Formula; Case; Method; Remark; Infrared intensity (per cell, field normal to the surface) [km/mol]
α-cristobalite SiO2(101) with 4.9 single silanols per nm²; "band of the Hf-C stretch of CH3 bonded to Hf (mixed with the Hf-O stretch of O bonded to C and Hf; one mode per cell) at the reacting site after the step O-H* + Hf(MeCp)2Me(OMe) → O-Hf(MeCp)Me(OMe)* + MeCpH, 1.6 nm² cell"; r²SCAN+rVV10; "not checked against measurements; the product may have lower forms"; 0.2